Computed values

diamond-cubic germanium, vanadium substitutional, charge state -1, 2 unpaired electrons
functional: DFT (PBEsol)
remark: from a small supercell, whose images affect the defect strongly
distance from V to Ge (the 4 nearest Ge): 2.44 Å